Computed values

Crystal & Symmetry & System & Method & Result \\
\hline
C$_5$H$_{14}$Cl$_4$N$_3$Sb & P-1 & Sb-121 Moessbauer spectrometry & r2SCAN+rVV10 & isomeric shift of Sb referred to InSb -7.93 mm/s; quadrupole coupling eQV_zz at the Sb site 7.66 mm/s; electric field gradient (EFG) V$_{zz}$ at antimony nuclei -17.5 ×10²¹ V/m²; Sb quadrupolar asymmetry parameter η$_Q$ 0.12 \\
Bi1 O6 Sb1 Te1 & P-31c & Sb-121 Moessbauer spectrometry & r2SCAN meta-GGA & isomeric shift of Sb referred to InSb 7.69 mm/s; quadrupole coupling eQV_zz at the Sb site -2.03 mm/s; electric field gradient (EFG) V$_{zz}$ at antimony nuclei 4.64 ×10²¹ V/m²; Sb quadrupolar asymmetry parameter η$_Q$ 0.00 \\
Sr2Au2SbP & P-6m2 & 121Sb Mössbauer spectrum & r2SCAN+rVV10 & isomeric shift of Sb referred to InSb 1.75 mm/s; quadrupole coupling eQV_zz at the Sb site 6.27 mm/s; electric field gradient (EFG) V$_{zz}$ at antimony nuclei -14.3 ×10²¹ V/m²; Sb quadrupolar asymmetry parameter η$_Q$ 0.00 \\
S3 Sb1 Sc4 & P6$_3$/mmc & Sb-121 Moessbauer spectrometry & r2SCAN meta-GGA & isomeric shift of Sb referred to InSb 1.26 mm/s; quadrupole coupling eQV_zz at the Sb site 1.64 mm/s; electric field gradient (EFG) V$_{zz}$ at antimony nuclei -3.75 ×10²¹ V/m²; Sb quadrupolar asymmetry parameter η$_Q$ 0.00 \\
SrAgSb (strontium silver antimonide) & P6$_3$/mmc & Sb-121 Moessbauer spectrometry & r2SCAN+rVV10 & isomeric shift of Sb referred to InSb 1.71 mm/s; quadrupole coupling eQV_zz at the Sb site 5.50 mm/s; electric field gradient (EFG) V$_{zz}$ at antimony nuclei -12.6 ×10²¹ V/m²; Sb quadrupolar asymmetry parameter η$_Q$ 0.00 \\
La4 P1 Sb1 Se2 & P2/m & Sb-121 Moessbauer spectrometry & r2SCAN+rVV10 & isomeric shift of Sb referred to InSb 1.15 mm/s; quadrupole coupling eQV_zz at the Sb site -0.65 mm/s; electric field gradient (EFG) V$_{zz}$ at antimony nuclei 1.48 ×10²¹ V/m²; Sb quadrupolar asymmetry parameter η$_Q$ 0.36 \\
Cs$_2$AgAlSb$_2$ (cesium silver aluminum antimonide) & Ibam & Sb-121 Moessbauer spectrometry & r2SCAN+rVV10 & isomeric shift of Sb referred to InSb 0.75 mm/s; quadrupole coupling eQV_zz at the Sb site 1.79 mm/s; electric field gradient (EFG) V$_{zz}$ at antimony nuclei -4.09 ×10²¹ V/m²; Sb quadrupolar asymmetry parameter η$_Q$ 0.94 \\
YSc2Sb & Cmcm & 121Sb Mössbauer spectrum & r2SCAN+rVV10 & isomeric shift of Sb referred to InSb 1.99 mm/s; quadrupole coupling eQV_zz at the Sb site -0.67 mm/s; electric field gradient (EFG) V$_{zz}$ at antimony nuclei 1.52 ×10²¹ V/m²; Sb quadrupolar asymmetry parameter η$_Q$ 0.60 \\
Y4SnCSb & Cmcm & 121Sb Mössbauer spectrum & r2SCAN meta-GGA & isomeric shift of Sb referred to InSb 1.69 mm/s; quadrupole coupling eQV_zz at the Sb site 3.57 mm/s; electric field gradient (EFG) V$_{zz}$ at antimony nuclei -8.15 ×10²¹ V/m²; Sb quadrupolar asymmetry parameter η$_Q$ 0.08 \\
Sc3BSb & Pm-3m & 121Sb Mössbauer spectrum & r2SCAN meta-GGA & isomeric shift of Sb referred to InSb 1.83 mm/s; quadrupole coupling eQV_zz at the Sb site 0.00 mm/s \\